When an interstitial Cl atom in 2H-AlN (charge state +1, free-carrier scattering neglected, directionally averaged) is calculated with PBEsol (partly with r2SCAN force constants) + T-matrix and Boltzmann transport (remark: the same calculation in r2SCAN missed its lab check on dopants that give free carriers; the defect's scattering is probably a little low), the defect density required to reduce the lattice thermal conductivity by 10% at 300 K is 4.1e+18 cm⁻³ and the defect density required to reduce the lattice thermal conductivity by 50% at 300 K is 5.8e+19 cm⁻³. We ran HSE06 (partly with r2SCAN force constants) + T-matrix and Boltzmann transport on F incorporated on the C sublattice in 4H-SiC in P6_3mc, hexagonal (4H polytype, C(h) site, q = +3, no phonon-carrier scattering, directionally averaged) (remark: the same calculation in r2SCAN missed its lab check on dopants that give free carriers; the defect's scattering is probably a little low; rough, as a distortion around the defect is nearly unstable) and found that its defect density required to reduce the lattice thermal conductivity by 10% at 300 K is 2.2e+18 cm⁻³ and its defect density required to reduce the lattice thermal conductivity by 50% at 300 K is 5.7e+19 cm⁻³. When P incorporated on the O sublattice in ZnInGaO4 in R3m, rhombohedral (ordered model, O site with 3 Ga and 1 Zn neighbors, q = -1, without phonon-carrier scattering, isotropic average) is calculated with HSE06 (partly with r2SCAN force constants) + T-matrix and Boltzmann transport (remark: the same calculation in r2SCAN missed its lab check on dopants that give free carriers; the defect's scattering is probably a little low; the real, disordered material conducts heat much less well), the defect density required to reduce the lattice thermal conductivity by 10% at 300 K is 1.2e+19 cm⁻³ and the defect density required to reduce the lattice thermal conductivity by 50% at 300 K is 2.8e+20 cm⁻³. We ran PBEsol (partly with r2SCAN force constants) + T-matrix and Boltzmann transport on B on a lattice site in cubic diamond (C) (defect charge -1, carrier-phonon scattering not included) (remark: the same calculation in r2SCAN missed its lab check on dopants that give free carriers) and found that its defect density required to reduce the lattice thermal conductivity by 10% at 300 K is 7.8e+19 cm⁻³. When As incorporated on the N sublattice in wurtzite GaN (neutral defect, directionally averaged) is calculated with r2SCAN + T-matrix and Boltzmann transport (remark: this method missed its lab check), the defect density required to reduce the lattice thermal conductivity by 10% at 300 K is 7.1e+18 cm⁻³ and the defect density required to reduce the lattice thermal conductivity by 50% at 300 K is 1.2e+20 cm⁻³. We ran r2SCAN + T-matrix and Boltzmann transport on Ta incorporated on the Si sublattice in zinc blende GeSi (ordered supercell, defect charge +1, Ta displaced from the lattice site, akin to a vacancy–interstitial complex, excluding scattering by free carriers) (remark: this method missed its lab check on dopants that give free carriers; the real, disordered material conducts heat much less well) and found that its defect density required to reduce the lattice thermal conductivity by 10% at 300 K is 8.8e+17 cm⁻³ and its defect density required to reduce the lattice thermal conductivity by 50% at 300 K is 1.4e+19 cm⁻³. When Cr on B's site in BN in F-43m (charge +1, 2 unpaired electrons, no free-carrier scattering) is calculated with HSE06 (partly with r2SCAN force constants) + T-matrix and Boltzmann transport (remark: the same calculation in r2SCAN missed its lab check on dopants that give free carriers; the defect's scattering is probably a little low; leaves out scattering by the defect's spin or reorientation; from a small supercell, whose images affect the defect strongly), the defect density required to reduce the lattice thermal conductivity by 10% at 300 K is 3.2e+18 cm⁻³ and the defect density required to reduce the lattice thermal conductivity by 50% at 300 K is 6.5e+19 cm⁻³. We ran PBEsol (partly with r2SCAN force constants) + T-matrix and Boltzmann transport on Cr on B's site in zinc-blende BP in F-43m (charge +1, 2 unpaired electrons, no free-carrier scattering) (remark: the same calculation in r2SCAN missed its lab check on dopants that give free carriers; leaves out scattering by the defect's spin or reorientation; from a small supercell, whose images affect the defect strongly) and found that its defect density required to reduce the lattice thermal conductivity by 10% at 300 K is 1.2e+18 cm⁻³ and its defect density required to reduce the lattice thermal conductivity by 50% at 300 K is 2.6e+19 cm⁻³. When Al on a lattice site in diamond-cubic Ge (defect charge -1, carrier-phonon scattering not included) is calculated with PBEsol (partly with r2SCAN force constants) + T-matrix and Boltzmann transport (remark: the same calculation in r2SCAN missed its lab check on dopants that give free carriers; the host's gap nearly or wholly closes in this functional), the defect density required to reduce the lattice thermal conductivity by 10% at 300 K is 5.8e+19 cm⁻³ and the defect density required to reduce the lattice thermal conductivity by 50% at 300 K is 9.7e+20 cm⁻³. We ran HSE06 (partly with r2SCAN force constants) + T-matrix and Boltzmann transport on Rh incorporated on the In sublattice in cubic In2O3 (S6 site of the In sublattice, no net charge) (remark: the same calculation in r2SCAN missed its lab check) and found that its defect density required to reduce the lattice thermal conductivity by 10% at 300 K is 4e+20 cm⁻³. When H incorporated on the As sublattice in ZB GaAs (charge state -2, H relaxed off-center, resembling an interstitial–vacancy pair, free-carrier scattering neglected) is calculated with HSE06 (partly with r2SCAN force constants) + T-matrix and Boltzmann transport (remark: the same calculation in r2SCAN missed its lab check on dopants that give free carriers; the defect's scattering is probably a little low; may not be converged in the phonon mesh; from a small supercell, whose images affect the defect strongly; rough, as an atom is too loosely held to be harmonic), the defect density required to reduce the lattice thermal conductivity by 10% at 300 K is 1.3e+18 cm⁻³ and the defect density required to reduce the lattice thermal conductivity by 50% at 300 K is 2e+19 cm⁻³. When Mg incorporated on the Be sublattice in wurtzite BeO in P6_3mc, hexagonal (charge state -2, free-carrier scattering neglected, directionally averaged) is calculated with r2SCAN + T-matrix and Boltzmann transport (remark: this method missed its lab check on dopants that give free carriers; the defect's scattering is probably a little low), the defect density required to reduce the lattice thermal conductivity by 10% at 300 K is 2.5e+18 cm⁻³ and the defect density required to reduce the lattice thermal conductivity by 50% at 300 K is 2.8e+19 cm⁻³. When N incorporated on the O sublattice in beta-Ga2O3 in C2/m, monoclinic (O site (CN = 3, shared by two Ga tetrahedra), charge-neutral, spin 2S = 1, mean over crystal directions) is calculated with r2SCAN + T-matrix and Boltzmann transport (remark: this method missed its lab check; leaves out scattering by the defect's spin or reorientation), the defect density required to reduce the lattice thermal conductivity by 10% at 300 K is 6.9e+20 cm⁻³. We ran r2SCAN + T-matrix and Boltzmann transport on Sb incorporated on the As sublattice in zinc blende InAs (zero net charge) (remark: this method missed its lab check; the host's gap nearly or wholly closes in this functional) and found that its defect density required to reduce the lattice thermal conductivity by 10% at 300 K is 3.9e+19 cm⁻³ and its defect density required to reduce the lattice thermal conductivity by 50% at 300 K is 9.5e+20 cm⁻³. When phosphorus vacancies in zinc blende GaP (defect charge +1, carrier-phonon scattering not included) is calculated with r2SCAN + T-matrix and Boltzmann transport (remark: this method missed its lab check on dopants that give free carriers; the defect's scattering is probably a little low; a lower structure may have been missed; this charge state may not be the stable one; rough, as an atom is too loosely held to be harmonic), the defect density required to reduce the lattice thermal conductivity by 10% at 300 K is 9.3e+17 cm⁻³ and the defect density required to reduce the lattice thermal conductivity by 50% at 300 K is 1.5e+19 cm⁻³. We ran r2SCAN + T-matrix and Boltzmann transport on Mn incorporated on the Mg sublattice in periclase (MgO) (q = +2, 3 unpaired spins, without phonon-carrier scattering) (remark: this method missed its lab check on dopants that give free carriers; the defect's scattering is probably a little low; leaves out scattering by the defect's spin or reorientation) and found that its defect density required to reduce the lattice thermal conductivity by 10% at 300 K is 4.9e+19 cm⁻³ and its defect density required to reduce the lattice thermal conductivity by 50% at 300 K is 8.9e+20 cm⁻³. We ran PBEsol (partly with r2SCAN force constants) + T-matrix and Boltzmann transport on interstitial Li in diamond cubic Si in Fd-3m (charge +1, no free-carrier scattering) (remark: the same calculation in r2SCAN missed its lab check on dopants that give free carriers) and found that its defect density required to reduce the lattice thermal conductivity by 10% at 300 K is 6.1e+19 cm⁻³.